Simulation summary

| compound | symmetry | case | method | remark | result |
|---|---|---|---|---|---|
| CaPb3Ge2O8 | C2 | +1% axial strain in the [010] direction | DD-r²SCANH | - | theoretical bandgap 4.81 eV |
| Sr2NiTaO6 | Fm-3m | - | TASK | - | total magnetic moment per atom 0.10 μB per atom |
| BaIrSiO6 | P312 | strained +2.25% in shear between [0001] and [11-20] | PBEsol | doubtful | strain energy Es 0.690 meV atom⁻¹; shear stress 0.765 GPa |
| KHf2PbO6 | C2/c | lattice parameters set to KTi2PbO6 values | PBEsol | - | DOS within ~0.4 eV of EF 0.189 states/eV per atom |
| ScAgHfSe4 | Imma | - | r²SCAN | - | me* 0.29 m₀ |
| NbSn2S2Se4 | P3m1 | -1.2% isotropic strain within the (0001) plane | SCAN+rVV10 | - | theoretical bandgap 0.00 eV |
| RuVCoGa | F-43m | - | HSE06 | - | DOS within ~0.2 eV of EF 0.317 states/eV per atom; spin polarisation near the Fermi level 99.91 %; largest local magnetic moment (spin contribution) 1.604 μB |
| Pt6GaGe | I-42m | +1.6% biaxial (001) strain at constant perpendicular cell length | PET-OMat-S (machine-learned potential) | - | strain energy Es 10.26 meV atom⁻¹; average in-plane normal stress (+ tensile, − compressive) 6.312 GPa |
| Hf3PbO | Cmcm | -2% isotropic strain within the (010) plane | r²SCAN | - | longest Hf bond length in the first coordination shell 2.357 Å; strain perpendicular to the (010) plane 2.255 % |
| MoNbCo2Si4 | P-4m2 | - | LDA | doubtful: it includes the strain energy of another functional's geometry | E_form -0.35 eV atom⁻¹ |
| MnBAsO | Pmc21 | - | PBEsol | - | theoretical bandgap 0.00 eV |
| In2Al3AsSb4 | R3m | - | HSE06 | - | theoretical bandgap 0.53 eV |